Simulation summary

Within DFT-PBEsol, antipolar orthorhombic (Pbca) ZrO2 with Ge on 6.25% of the cation sites (clamped to the polar phase's (001) plane at -1% biaxial strain, in its own lowest orientation, one quasi-random Zr30Ge2O64 cell) (remark: not checked against measurements) is found to have a shortest edge of the pseudocubic cell of 4.982 Å, a middle edge of the pseudocubic cell of 5.067 Å and a longest edge of the pseudocubic cell of 5.226 Å.